First-principles data

Formula  Space group  Theory  Result
AgGa$_2$Se$_4$  P-42m  r²SCAN+rVV10  average Bader charge of Ag 0.34 e; average Bader charge of Ga 1.07 e; average Bader charge of Se -0.62 e
LaMg$_6$Ni$_6$  Immm  DFT-r2SCAN  average Bader charge of La 1.06 e; average Bader charge of Mg 1.41 e; average Bader charge of Ni -1.59 e
LaY$_5$S$_6$  C2/m  DFT-r2SCAN  average Bader charge of La 1.47 e; average Bader charge of Y 1.74 e; average Bader charge of S -1.70 e
RbYSnS3  Pnma  r²SCAN+rVV10  average Bader charge of Rb 0.83 e; average Bader charge of Y 2.03 e; average Bader charge of Sn 0.87 e; average Bader charge of S -1.24 e
C$_{14}$H$_{14}$O$_3$S  P-1  r²SCAN+rVV10  average Bader charge of C 0.03 e; average Bader charge of H 0.07 e; average Bader charge of O -1.32 e; average Bader charge of S 2.56 e
Cs2CdHfTe4  Fddd  r²SCAN+rVV10  average Bader charge of Cs 0.80 e; average Bader charge of Cd 0.49 e; average Bader charge of Hf 1.71 e; average Bader charge of Te -0.95 e
HfTeS  C2/m  r²SCAN+rVV10  average Bader charge of Hf 2.02 e; average Bader charge of Te -0.84 e; average Bader charge of S -1.18 e
LaNi$_4$Al$_8$  I4/mmm  DFT-r2SCAN  average Bader charge of La 1.19 e; average Bader charge of Ni -1.84 e; average Bader charge of Al 0.77 e